First-principles data

Within r²SCAN, PtSr2 (space group I4/mcm, #140) is found to have a modulus of rigidity (G) of 17 GPa and an E-modulus of 45 GPa.
monoclinic CoGe (space group C2/m) was studied in r²SCAN, where its modulus of rigidity (G) equals 96 GPa and its E-modulus equals 242 GPa.
HgIn2Se3Br2 (space group C2) was studied in r2SCAN+rVV10, where its modulus of rigidity (G) equals 9 GPa and its E-modulus equals 25 GPa.
Ni7GeO12 (space group P1, #1) was studied in r2SCAN+U, where its modulus of rigidity (G) equals 108 GPa and its E-modulus equals 277 GPa.